Calculated properties

compound & case & functional & remark & result \\
\hline
BN & H migration by the interstitial mechanism, hexagonal, charge +1 & RPA+ on HSE06's orbitals & this method missed its lab check & migration barrier in the (0 0 1) plane 0.85 eV \\
orthorhombic NiSi & Si-vacancy-assisted migration of Si-site Ge & r2SCAN meta-GGA & - & migration barrier height along [0 1 0] 1.52 eV; highest solute-jump saddle-point energy Esp 0.87 eV; three-dimensional diffusion barrier (upper limit) 1.65 eV \\